Crystal & Symmetry & Case & Method & Remark & Transition level above the bulk valence band (+1/0, at the core) [eV] & Transition level above the bulk valence band (0/-1, at the core) [eV] & Transition level above the bulk valence band (0/-1, in the bulk) [eV] \\
\hline
carborundum & P63mc, No. 186 & Sc_Si at the Si core of the basal-plane 90° Shockley partial dislocation, 4H polytype, Burgers vector 1/3⟨1-100⟩, line along ⟨11-20⟩, glide plane (0001), core structure: glide set, with the single-period reconstruction, one defect per 12.3 Å of line & DFT (r2SCAN) & not checked against measurements & 1.02 & 1.38 & 0.23 \\